Simulation summary

NaGeSb [P6₃mc] (-1% biaxial strain in the (0001) plane) was studied in GW (G0W0 from HSE06), where its computed band-gap energy equals 0.81 eV.
Within optB88-vdW, WMo₂S₄Te₂ [Cm] (-1% uniaxial strain along [010]) is found to have a computed band-gap energy of 0.74 eV.